First-principles data

- clean RuAl(110), C atom (in CH3; bonded to 3 H, and to Al and 2 Ru of the surface) of reacted GaMe3 (split into CH3Ga (on Ru), CH3 (on Ru) and CH3 (on Al and Ru)), surface coverage 1.00 nm⁻²: PBEsol ΔSCF on r2SCAN+rVV10 geometries (remark: not checked against measurements; other products may be lower) C 1s core-level shift relative to C bonded to 3 H and Ga in gas-phase GaMe3, with the work function of the adsorbate-free surface added -0.61 eV
- elementary step SiHCl2* → SiHCl* + Cl* on the Si-terminated (210) surface of TiSi (cell with b < c < a): rev-vdW-DF2 (remark: not checked against measurements) energy change of the surface reaction, each species adsorbed on its own -0.05 eV
- polar orthorhombic (Pca21) HfO2 with In on 12.5% of the cation sites and compensating vacancies on 3.12% of the O sites, mechanically free, single Hf28In4O62 SQS, monodomain, long axis as 1, polarization as 3, sign of P taken from the fluorite reference: DFT (LDA) (remark: not checked against measurements) piezoelectric tensor component e33 -1.22 C/m2, piezoelectric tensor component e31 -1.07 C/m2, piezoelectric tensor component e32 -1.06 C/m2, piezoelectric tensor component e15 -0.06 C/m2, piezoelectric tensor component e24 0.63 C/m2
- α-cristobalite SiO2(101) with 4.9 single silanols per nm², band of the Si-O stretch of OH bonded to Hf and Si (mixed with the motion of the slab's own bonds; one mode per cell) at the reacting site after the step O-H* + HfCl4 → O-HfCl3* + HCl, 1.6 nm² cell: DFT-PBEsol (remark: such values missed their lab check in r2SCAN+rVV10; the product may have lower forms; less sure, as it couples to atoms that were held) band position (harmonic approximation) 807 cm^-1
- 4H-CSi, platinum interstitial (Pt_i), at the energy minimum of the migration path: DFT-r2SCAN (remark: not checked against measurements) lowest principal elastic dipole moment at charge 0 (positive sign: defect expands the lattice) 20.5 eV, middle principal value of the elastic dipole tensor Pij at q = 0 (positive = expands the crystal) 29.6 eV, highest principal component of the elastic dipole tensor, P_max (charge state 0, positive for expansion of the host) 44.8 eV
- w-AlN, diffusion of the C_N-Vac_N complex, path: the lowest for long-range travel within one plane, charge 0: DFT-HSE06 (remark: not checked against measurements) migration energy 5.06 eV
- bare CoSi2(111), ending in a Si-Co-Si trilayer, surface Si atom (bonded to 3 Co and 2 Si, and to Cl and Zr of the adsorbate; 0.1 Å below the adsorbate-free surface's top heavy atom; one of 2 alike) beside reacted ZrCl4 (split into Cl3Zr (on Co and Si) and Cl (on Co and Si)), coverage 0.91 per nm²: RPBE ΔSCF on r2SCAN+rVV10 geometries (remark: its lab check passed, but had no case like this; other products may be lower) Si 2p3/2 core-level binding energy relative to EF (calibrated against one experimental peak) 99.58 eV, Si 2p3/2 binding energy shift relative to the substrate peak 0.08 eV
- Al2Au (Fm-3m), carbon interstitial (C_i): LAK + defect scattering theory (remark: not checked against measurements; spin-orbit coupling would change it) residual resistivity increase per at.% of defects, dilute limit 16.9 μΩ cm per at.%
- 2H-Se2W (P63/mmc), carbon replacing tungsten (CW): r2SCAN+rVV10 (remark: the spin is unsure) unpaired electron count at charge +1 1, unpaired electron count at charge -1 1, unpaired electron count at charge -2 0.0, μ_C in the PAW sphere at defect charge state q = +1 0.01 Bohr magnetons, μ_C in the PAW sphere at defect charge state q = -1 0.01 Bohr magnetons
- As2NbNi (Pnma), relaxed using the r2SCAN functional, b the shortest axis and c the longest: LAK ρ₀λ product along a (constant mean free path approximation) 23.5 ×10⁻¹⁶ Ω m², ρ₀λ product along b (constant mean free path approximation) 21.4 ×10⁻¹⁶ Ω m², ρλ along the c axis at constant λ 30.4 ×10⁻¹⁶ Ω m², product of bulk resistivity and electron mean free path ρ0λ (constant λ, conductivity averaged over directions) 24.6 ×10⁻¹⁶ Ω m²
- gas-phase silylation Cu(iPr-amd) + Si2H6 → Cu(SiH3) + SiH3N(C(CH3)(NCH(CH3)2))(CH(CH3)2), iPr-amd: N,N'-diisopropylacetamidinate: ωB97M-V//ωB97X-D3(BJ) (remark: not checked against measurements) ΔH‡ (298 K, singlet path, vs. separated reactants) -40.6 kJ/mol
- the gas-phase dissociation Sn(tBu)(NMe2)2⁺ → Sn(NMe2)2⁺ + tBu: ωB97M-V//ωB97X-D3(BJ) (remark: not checked against measurements) dissociation energy (T = 0 K) 1.75 eV
- bixbyite In2O3 (Ia-3), aluminum interstitial (Al_i), q = +3, without phonon-carrier scattering: PBEsol (partly with r2SCAN force constants) + T-matrix and Boltzmann transport (remark: the same calculation in r2SCAN missed its lab check on dopants that give free carriers; the defect's scattering is probably a little low) phononic thermal conductivity at 300 K with 1 × 10¹⁷ defects per cubic centimeter 12.8 W m⁻¹ K⁻¹, phonon heat conductivity for 1 × 10¹⁸ defects per cubic centimetre at 300 K 12.7 W m⁻¹ K⁻¹, phonon contribution to the thermal conductivity at 300 K with 1 × 10¹⁹ defects per cm³ 11.8 W m⁻¹ K⁻¹, phononic thermal conductivity at 300 K with 1 × 10²⁰ defects per cubic centimeter 8.25 W m⁻¹ K⁻¹
- gas-phase oxidative addition Ir(C2H4)Cp + NH3 → IrH(C2H4)(NH2)Cp: ωB97X-D3(BJ) molar activation entropy from infinitely separated reactants along the singlet reaction path at 1 bar and 298 K -155.8 J/(mol K), zero-point energy of the singlet transition state relative to the separated reactants 1.3 kJ/mol
- monoclinic (P21/c) ZrO2 with Sm on 12.5% of the cation sites and compensating vacancies on 3.12% of the O sites, stress-free, one quasi-random Zr28Sm4O62 cell: HSE06 on r2SCAN+rVV10 geometries (remark: not checked against measurements; 4f levels left out) theoretical band gap (counting any defect levels) 5.10 eV
- delta-Al3Ni2 (P-3m1), r²SCAN geometry: LAK + Boltzmann transport with a constant mean free path (remark: the same calculation in r2SCAN missed its lab check) apparent carrier density 1/(e·abs(⟨RH⟩)) at 295 K 1.86 ×10²² cm⁻³, Hall mobility per nm of mean free path at 295 K 2.30 cm2/V·s
- SiO2 on relaxed Si0.75Ge0.25(001), Si atom (bonded to 4 O at 1.61 to 1.63 Å; 5.7 Å into the amorphous SiO2 from the interface) in a stack: DFT-HSE06 (remark: one small model of the interface; the alloy is an ordered stand-in) ground-state Si partial charge from intrinsic atomic orbitals 1.86 e
- gaseous Hf(NH2)2(NMe2), name: diamido(dimethylamido)hafnium: ωB97M-V without VV10//ωB97X-D3(BJ) total dipole moment 0.20 D
- gaseous SH(OMe)⁺, doublet, cation of: hydrido(methoxo)sulfur: ωB97X-D3(BJ) center-to-ligand S-H separation 1.354 Å, distance between S and O 1.556 Å, ∠H–S–O 96 degrees
- alpha-Al2O3, gallium replacing aluminum (GaAl), charge -1, spin 1/2, about C3 symmetry, nucleus: O with 3 Al at 1.80 to 1.91 Å and 1 Ga at 2.00 Å, 2.0 Å from the atom with the most spin, mean of 3 alike: DFT-HSE06 (remark: this charge is never the stable one) smallest-magnitude principal value of the ¹⁷O hyperfine tensor -151 MHz, ¹⁷O HFC principal value Aii (second largest in magnitude) -151 MHz, oxygen-17 hyperfine interaction tensor eigenvalue farthest from zero -200 MHz, core contribution to the ¹⁷O Fermi contact term 10.7 MHz
- amorphous MoO3 with 4.1 × 10¹⁴ OH/cm² (model of Mo native oxide), reaction [C4H9O3P]H* + HfCl4 → [C4H9O3P]HfCl3* + HCl at a full inhibitor layer of butylphosphonic acid (bound by BuPO3H2 + OH* → PC4H10O3* + H2O; 3.4 per nm²), 10 Pa gas pressure, 1.46 nm² cell: transition-state theory on ωB97M-V//r2SCAN+rVV10 (remark: not checked against measurements; from a constrained structure, not a true saddle; one patch of a glass that a learned potential made; with estimated vibrations) log10 of the reaction probability per impingement at T = 250 °C 0.0
- gaseous VCl3(NMe2)⁺, singlet, cation of: trichloro(dimethylamido)vanadium: ωB97X-D3(BJ) vibrational zero-point energy 2.391 eV
- ruthenium (0001) surface, bare before adsorption, with 15.9 × 10¹⁴ F atoms/cm² adsorbed, removal of one surface atom as Ru(g), in-plane supercell area: 0.76 nm2: r2SCAN+rVV10 (remark: not checked against measurements; an upper bound) energy cost of removal at the easiest site found, with any ligands abstracted from the surface 6.48 eV
- amorphous phase of InGaZnO4 (270 K/ps quench), O atom (bonded to 1 Ga and 2 Zn; 2.60 Å from the defect) at interstitial H (charge -1; as H on metal; nearest metals Zn at 1.6 Å, In at 1.8 Å, Ga at 2.5 Å, Zn at 3.0 Å and In at 3.2 Å): LAK on r2SCAN geometries (remark: such values missed their lab check; a learned potential made the glass; usually not the lowest form at this charge) NQCC C_Q for ¹⁷O 4.59 MHz
- BaNi2Si2 (Cmcm), relaxed using the r2SCAN functional, b the shortest axis and c the longest: PBEsol + Boltzmann transport with a constant mean free path (remark: not checked against measurements) transverse orbital magnetoresistance Δρ/ρ at Bλ = 100 T nm (averaged over three axes) 1.1 %, transverse orbital magnetoresistance Δρ/ρ at Bλ = 1000 T nm (averaged over three axes) 18 %, three-axis-averaged longitudinal orbital magnetoresistance at Bλ = 100 T·nm 0.49 %, three-axis-averaged longitudinal orbital magnetoresistance at Bλ = 1000 T·nm 6.9 %
- wurtzite GaN (P63mc), P on N's site next to interstitial H, charge 0, spin 1/2, about Cs symmetry, nucleus: Ga with 3 N at 1.93 to 1.94 Å and 1 P at 2.27 Å, 3.95 Å from the atom with the most spin: r2SCAN on HSE06 geometries (remark: this charge is never the stable one) e²qQ/h for ⁶⁹Ga 11.5 MHz, Voronoi spin population of the atom 0.129 electrons
- perovskite SrTiO3 with 1 Ba for Sr in 4 formula units, (001) film at -2% biaxial strain, space group Cmm2, pseudocubic axes a ≤ b: DFT-PBEsol (remark: not checked against measurements; for one orientation of the dopants; the cell is polar, so this may be a frozen ferroelectric's response; omits the quantum motion that keeps real SrTiO3 non-polar; includes local shifts around the defects) ionic contribution to the polarization based on formal charges 22.8 μC cm⁻²
- Σ = 9 (114) symmetric tilt boundary about [1-10] in bcc molybdenum decorated with interstitial oxygen, O boundary coverage Γ = 1/(0.21 nm²), extension normal to the boundary at 0 K with the in-plane lattice clamped, bicrystal with 36 sites, least width 4.5 Å and 14 Å between adjacent boundaries, its length with clean boundaries defining zero strain: DFT-r2SCAN distance between the Mo-Mo neighbours that the load stretches most (at 0% strain) 2.87 Å, largest interstitial hole radius at 0% strain, measured to the nearest atom centre 2.1 Å
- NiAl (Pm-3m), Ge on Al's site: LAK + defect scattering theory (remark: not checked against measurements) residual resistivity increase per at.% of defects, dilute limit 0.671 μΩ cm per at.%
- β-N4Si3, carbon replacing nitrogen adjacent to the oxygen interstitial (C_N–O_i), charge +2, spin 1/2, on the N site with 3 Si at a mean 1.73 Å, about C1 symmetry, nucleus: O with 1 C at 1.38 Å and 2 Si at 1.78 to 1.81 Å, part of the defect, 1.38 Å from the atom with the most spin: DFT-HSE06 l = 1 component of the spin population in the atom's PAW sphere 0.024 electrons
- the first intermediate in the aqueous cleavage of the Ge-Ge bond of Ge(GeH3)(OH)2-GeH3 (a cluster model of germanium) by water (helped by NH3), 3 further explicit waters, etchant at 1 mol/L, associative path; at this point: adduct: ωB97M-V/SMD//B3LYP-D4 Ge-Ge WBO (bond to leaving group) 0.92, partial charge on the central Ge from IAO population analysis 0.94 e, IAO charge on the leaving Ge 0.22 e
- F-43m SiGe containing 8.7×10²⁰ cm⁻³ of N_Si defects (3.7% of Si sites), ordered alloy, periodic dopants in charge state q = 0, undoped lattice parameters from r2SCAN, w/o SOC: TASK on r2SCAN geometries (remark: not checked against measurements) energy of the L-point electron valley measured from the conduction-band edge, without doping 0.541 eV, doping-induced shift of the L valley relative to the conduction band edge 0.177 eV